Simulation summary

r²SCAN+rVV10 gives VSi2N4 (space group P63/mmc) a volume of 9.9 Å³/atom.
r²SCAN gives titanium(IV) oxide (space group Pbcn) a shear modulus of 108 GPa and a Young's modulus of 279 GPa. Experimentally, TiO2 (phase not stated) has a shear modulus of 111.5 GPa (ceramic, pore-free). Experimentally, TiO2 (rutile, P42/mnm) has a Young's modulus of 283 GPa (ceramic).